Calculations on Co_Si at the (211) twin boundary in C11b MoSi₂ (substituting for Si 2.5 Å from the boundary plane, one solute atom per 0.85 nm²) with r2SCAN meta-GGA (remark: not checked against measurements) yield a segregation energy relative to a substitutional site in bulk MoSi₂ (negative = favorable segregation) of -0.46 eV.
With r2SCAN meta-GGA, we obtain for substitutional S on an Mo site at the coincidence interface between tetragonal MoSi₂(110) and O-terminated α-quartz SiO₂(0001) (substituting for Mo 1.3 Å from the interface plane, one solute atom per 1.59 nm², matched at 9:7 surface cells, rotated by 19°, SiO2 strained by 4.4% and 4%) (remark: not checked against measurements; an idealized interface, with no sites tried inside the SiO2; the partner has distorted) a segregation energy relative to a substitutional site in bulk MoSi₂ (negative = favorable segregation) of -6.41 eV.